Calculations on MoO2Cl2 adsorbed on a full inhibitor layer of pyridine (bound by pyridine → C5H4N* + ½ H2; 4.7 per nm²) on bare W(110) slab (1.48 nm² cell) with optB88-vdW//r2SCAN+rVV10 (remark: not checked against measurements; it binds more strongly between the inhibitors; the adsorbed precursor is ionized, so this holds only at about one per cell) yield a molecular E_ads, negative for exothermic adsorption of -1.03 eV.
With HSE06-D3(BJ)//r2SCAN+rVV10, we obtain for butylsilane adsorbed on non-crystalline Al2O3 with 7.2 surface OH groups per square nanometer (1.11 nm² cell) (remark: not checked against measurements; includes a surface proton's move; one patch of a glass that a learned potential made; the slab has a lower form) a molecular E_ads, negative for exothermic adsorption of -0.90 eV.
With optB88-vdW//r2SCAN+rVV10, we obtain for MoCl5 adsorbed on a full inhibitor layer of pyrrole (bound by pyrrole → C4H4N* + ½ H2; 3.9 per nm²), less one molecule per cell, on bare TiN(100) (1.78 nm² cell) (remark: not checked against measurements) a molecular E_ads, negative for exothermic adsorption of -2.49 eV.
With r2SCAN+rVV10, we obtain for tricarbonyl(trimethylenemethane)ruthenium adsorbed on a full inhibitor layer of pyridine (bound by pyridine + H* → C5H6N*; 1.4 per nm²), less one molecule per cell, on non-crystalline TiO2 with 4.1 surface OH groups per square nanometer (1.46 nm² cell) (remark: not checked against measurements; one patch of a glass that a learned potential made) a molecular E_ads, negative for exothermic adsorption of -0.69 eV.
Calculations on WF6 adsorbed on a full inhibitor layer of bis(dimethylamino)dimethylsilane (bound by SiMe2(NMe2)2 + H* → SiC4H12N* + C2H7N; 2.1 per nm²), less one molecule per cell, on non-crystalline SiO2 with 4.1 surface OH groups per square nanometer (1.45 nm² cell) with optB88-vdW//r2SCAN+rVV10 (remark: not checked against measurements; one patch of a glass that a learned potential made; the reference layer relaxed to a lower form; the slab has a lower form) yield a molecular E_ads, negative for exothermic adsorption of -0.58 eV.
Calculations on tetrakis(dimethylamido)molybdenum adsorbed on a full inhibitor layer of acetic acid (bound by AcOH + NH2* → C2H3O2* + NH3; 4.3 per nm²), less one molecule per cell, on a-Si3N4 with 4.3 NH2/nm² and 4.3 NH/nm² (1.16 nm² cell) with r2SCAN+rVV10 (remark: not checked against measurements; one patch of a glass that a learned potential made; the slab has a lower form) yield a molecular E_ads, negative for exothermic adsorption of -0.81 eV.
With rev-vdW-DF2//r2SCAN+rVV10, we obtain for AlCl3 adsorbed on a full inhibitor layer of aniline (bound by aniline → C6H6N* + ½ H2; 1.9 per nm²) on bare Ru(0001) slab (1.57 nm² cell) (remark: not checked against measurements) a molecular E_ads, negative for exothermic adsorption of -2.47 eV.
With rev-vdW-DF2//r2SCAN+rVV10, we obtain for MoCl5 adsorbed on a full inhibitor layer of acetic acid (bound by AcOH → C2H3O* + O* + ½ H2; 3.9 per nm²), less one molecule per cell, on bare Mo(110) slab (1.54 nm² cell) (remark: not checked against measurements) a molecular E_ads, negative for exothermic adsorption of -3.10 eV.
With rev-vdW-DF2//r2SCAN+rVV10, we obtain for trichloro(cyclopentadienyl)hafnium adsorbed on non-crystalline Ta2O5 with 4.7 surface OH groups per square nanometer (1.27 nm² cell) (remark: not checked against measurements; includes a surface proton's move; one patch of a glass that a learned potential made; the slab has a lower form) a molecular E_ads, negative for exothermic adsorption of -1.81 eV.
With r2SCAN+rVV10, we obtain for (cyclopentadienyl)tris(dimethylamido)hafnium adsorbed on a full inhibitor layer of diethyl sulfide (bound by Et2S → C4H9S* + ½ H2; 2.7 per nm²), less one molecule per cell, on bare Cu(111) slab (1.48 nm² cell) (remark: not checked against measurements) a molecular E_ads, negative for exothermic adsorption of -0.99 eV.
Calculations on tetrakis(dimethylamido)molybdenum adsorbed on non-crystalline HfO2 with 6.7 surface OH groups per square nanometer (1.19 nm² cell) with ωB97M-V//r2SCAN+rVV10 (remark: not checked against measurements; a structure isn't fully relaxed; one patch of a glass that a learned potential made) yield a molecular E_ads, negative for exothermic adsorption of -1.67 eV.
Calculations on HfCl4 adsorbed on a full inhibitor layer of butylphosphonic acid (bound by BuPO3H2 → PC4H10O3* + H*; 3.8 per nm²), less one molecule per cell, on clean C54-TiSi2(001) (1.57 nm² cell) with rev-vdW-DF2//r2SCAN+rVV10 (remark: not checked against measurements; includes a rearrangement of the surface; the slab has a lower form) yield a molecular E_ads, negative for exothermic adsorption of -1.69 eV.
Calculations on bis(ethylcyclopentadienyl)ruthenium adsorbed on a full inhibitor layer of acetic acid (bound by AcOH + OH* → C2H3O2* + H2O; 4.5 per nm²) on m-ZrO2(-111) hydroxylated with 4.5 bridging OH nm⁻² (1.33 nm² cell) with rev-vdW-DF2//r2SCAN+rVV10 (remark: not checked against measurements) yield a molecular E_ads, negative for exothermic adsorption of -0.82 eV.
With rev-vdW-DF2//r2SCAN+rVV10, we obtain for aniline adsorbed on bare tetragonal W2N(001), of the β-Mo2N type (1.46 nm² cell) (remark: not checked against measurements; its electronic state is in doubt; the slab has a lower form) a molecular E_ads, negative for exothermic adsorption of -3.05 eV.